DFT results

formula	symmetry	theory	remark	result	measured
Zn3SbI3	Pm	HSE06	-	computed least direct gap 1.89 eV	-
zincblende magnesium selenide	-	HSE06	-	computed least direct gap 3.67 eV	band gap = 4.05 eV (zinc blende, 300 K)
As3Cd4Cs	#123	HSE06	-	computed least direct gap 0.82 eV; computed band gap with spin-orbit coupling 0.73 eV; density 5.90 g/cm³; energy above competing phases -16 meV/atom	-
CsAgCu2Cl4	I222	HSE06	-	computed least direct gap 4.20 eV	-
MgCd2Se2S	Cmc21	r2SCAN	-	computed least direct gap 1.97 eV	-
CuO2Rb3	#92	r2SCAN+U	-	computed least direct gap 2.10 eV	-
CuLa3Se7Si	#173	HSE06	-	computed least direct gap 2.49 eV	-
CsPbLaF6	P3	PBE0	-	computed least direct gap 7.38 eV; density 6.26 g/cm³; energy above competing phases 30 meV/atom	-
BeCdSi2As4	I-4	HSE06	-	computed least direct gap 1.85 eV	-
In2Mg2SSe4	#164	HSEsol	-	computed least direct gap 1.64 eV; density 4.68 g/cm³; energy above competing phases 36 meV/atom	-
Cu2S3SeSiZn	#8	r2SCAN	-	computed least direct gap 1.44 eV	-
Mo4O11Tm4	#55	r2SCANh	4f levels left out	computed least direct gap 0.77 eV	-